First-principles data

With r2SCAN on r2SCAN+rVV10 geometries, we obtain for intact adsorbed HfBr4 on a-Al2O3 (7.2 OH/nm²) (coverage 0.90 × 10¹⁴ cm⁻²) (remark: one small patch, and a learned potential made the glass; the surface is metastable, as it has a lower form; a bond of the surface opens) an adsorbate-induced vacuum level shift relative to the adsorbate-free surface of 1.58 eV.

With r2SCAN on r2SCAN+rVV10 geometries, we obtain for intact adsorbed MeOH on HfO2(001) (monoclinic, clean surface) (coverage 0.95 × 10¹⁴ cm⁻²) (remark: the surface is metastable, as it has a lower form; at best metastable, as a reacted form is lower) an adsorbate-induced vacuum level shift relative to the adsorbate-free surface of -0.74 eV.

Calculations on the adsorbed product of the step O-H* + HfCl4 → O-HfCl3* + HCl on dried a-SiO2 with strained, exposed Si atoms and 1.4 free OH groups per nm² (coverage 0.69 × 10¹⁴ cm⁻²) with r2SCAN on r2SCAN+rVV10 geometries (remark: one small patch, and a learned potential made the glass; the surface is metastable, as it has a lower form; the product may have lower forms) yield an adsorbate-induced vacuum level shift relative to the adsorbate-free surface of 0.09 eV.

With r2SCAN on r2SCAN+rVV10 geometries, we obtain for reacted MoO2Cl2 (inserted into a surface Si-Si bond) on Si(100)(2×1) with 0.5 ML OH and 0.5 ML H paired on each dimer, with OH confined to one side of the row (coverage 0.85 × 10¹⁴ cm⁻²) (remark: other products may be lower) an adsorbate-induced vacuum level shift relative to the adsorbate-free surface of 0.74 eV.

With r2SCAN on r2SCAN+rVV10 geometries, we obtain for intact adsorbed InEt3 on bare amorphous InGaZnO4 (coverage 0.86 per nm²) (remark: one small patch, and a learned potential made the glass; at best metastable, as a reacted form is lower) an adsorbate-induced vacuum level shift relative to the adsorbate-free surface of -0.63 eV.

Calculations on intact adsorbed HfCl4 on (3OH + H2O)/AlN(0001) with one adsorbate on each top-layer Al (coverage 1.00 × 10¹⁴ cm⁻²) with r2SCAN on r2SCAN+rVV10 geometries (remark: the slab has an unscreened polarization field; the surface is metastable, as it has a lower form; at best metastable, as a reacted form is lower; a bond of the surface opens) yield an adsorbate-induced vacuum level shift relative to the adsorbate-free surface of 1.95 eV.

With r2SCAN on r2SCAN+rVV10 geometries, we obtain for intact adsorbed ZnEt2 on clean MgO(100) slab (coverage 0.71 × 10¹⁴ cm⁻²) an adsorbate-induced vacuum level shift relative to the adsorbate-free surface of 0.35 eV.

Calculations on the adsorbed product of the step N-HfCl(NH2)2* + NH3 → N-Hf(NH2)3* + HCl (earlier: HfCl4 binds at N-H and loses Cl as HCl, then NH3 replaces the grafted group's Cl with NH2, releasing HCl (twice)) on β-Si3N4 (0001) facet functionalized with NH2 at 6.0/nm² and NH at 6.0/nm² (coverage 0.67 × 10¹⁴ cm⁻²) with r2SCAN on r2SCAN+rVV10 geometries (remark: the product may have lower forms) yield an adsorbate-induced vacuum level shift relative to the adsorbate-free surface of 0.30 eV.

Calculations on the adsorbed product of the step O-Ti(OiPr)3* + O3 → O-Ti(OiPr)2(OCMe2-OOOH)* (earlier: Ti(OiPr)4 binds at O-H and loses OiPr as iPrOH) on OH-terminated anatase TiO2(001) (4.7 terminal OH nm⁻²) (coverage 0.78 × 10¹⁴ cm⁻²) with r2SCAN on r2SCAN+rVV10 geometries (remark: the real surface's full reconstruction is left out; the product may have lower forms) yield an adsorbate-induced vacuum level shift relative to the adsorbate-free surface of -0.51 eV.

Calculations on the adsorbed product of the step HfCl4 → HfCl3* + Cl* on bare InP(110) (coverage 0.68 per nm²) with r2SCAN on r2SCAN+rVV10 geometries (remark: the product may have lower forms) yield an adsorbate-induced vacuum level shift relative to the adsorbate-free surface of 0.16 eV.

Calculations on the adsorbed product of the step Hf(NMe2)4 → Hf(NMe2)3* + NMe2* on clean GaAs(110) slab (coverage 0.74 × 10¹⁴ cm⁻²) with r2SCAN on r2SCAN+rVV10 geometries (remark: the product may have lower forms) yield an adsorbate-induced vacuum level shift relative to the adsorbate-free surface of -1.21 eV.

Calculations on intact adsorbed BF3 on 4H-SiC(0001), with one OH on each top Si atom (coverage 1.02 per nm²) with r2SCAN on r2SCAN+rVV10 geometries (remark: an idealized termination) yield an adsorbate-induced vacuum level shift relative to the adsorbate-free surface of 0.86 eV.

With r2SCAN on r2SCAN+rVV10 geometries, we obtain for reacted SiHCl3 (split into Cl2HSi (on O and Zr) and Cl (on Zr)) on ZrO2(-111) (monoclinic, clean surface) (coverage 0.75 × 10¹⁴ cm⁻²) (remark: other products may be lower) an adsorbate-induced vacuum level shift relative to the adsorbate-free surface of 0.01 eV.